First-principles data

Task: estimate the PBE+D3 result for the (11-20) surface plane of rhombohedral ordered ZnS0.5Te0.5 (space group R3m, no. 160) (4.1 Å thick).
Answer: electron affinity χ 2.59 eV

Task: estimate the MACE-MPA-0 (machine-learned potential) result for the (111) surface plane of cubic IrSn2 (space group Fm-3m, no. 225) (7.3 Å thick).
Answer: surface formation energy 0.72 J/m²

Task: estimate the PBE+D3(BJ) result for a two-dimensional (2D) nanosheet of β-V2O5 (space group P21/m, no. 11) (1 layer thick).
Answer: electron affinity χ 7.16 eV
Measurements on V2O5 (Pmmn) find an electron affinity of 6.46 eV.

Task: estimate the GGA-PBEsol result for chalcopyrite LiAlTe2.
Answer: low-frequency dielectric constant 8.4

Q: What does GGA-PBEsol give for the (10-11) surface plane of rhombohedral Sc2O3 (space group R-3c, no. 167) (8.8 Å thick)?
A: The electron affinity χ is 2.14 eV.

Task: estimate the GGA-PBE result for the (010) surface of CaMgF4 (space group Cmmm) (3.6 Å film).
Answer: surface formation energy 0.66 J/m²

Q: What does HSE06@PBE give for the (110) surface plane of cubic GaP (5.8 Å thick)?
A: The electron affinity χ is 4.71 eV.
Measurements on it find an electron affinity of 3.45 eV (single crystal, (110) face, cleaved surface, approximate preliminary value, photoemission).

Task: estimate the PBE+D3(BJ) result for a two-dimensional (2D) nanosheet of monoclinic NbWS4 (space group Cm, no. 8) (1 layer thick).
Answer: cleavage energy Ecl 0.59 J/m²

Q: What does DFT-LDA give for rhombohedral CrMnTe2 (space group R3m, no. 160)?
A: The DOS within ~0.2 eV of EF is 0.874 states/eV per atom, the avg. Fermi velocity vF is 2.380 10⁵ m/s, the electron spin polarization in an energy window around EF is 20.22 % and the largest atomic spin magnetic moment is 4.151 μB.

Task: estimate the GGA-PBE result for the (11-20) surface plane of rhombohedral RuRh (space group R-3m, no. 166) (6.7 Å thick).
Answer: DOS within ~0.2 eV of EF 1.593 states/eV per atom

Task: estimate the GGA-PBE result for a (100) film of HfZrSi2 (about 11 Å thick (on the ordered crystal's own axes), with Sc for the outermost Zr).
Answer: nearest-neighbor distance averaged over all atoms 2.608 Å, z_max − z_min of the atomic positions 9.104 Å and first-neighbor distance from a substitutional site to the film's host atoms 2.630 Å

Task: estimate the WC result for the (11-20) surface of AlInO3 (space group R3c) (10.3 Å film).
Answer: electron affinity χ 4.75 eV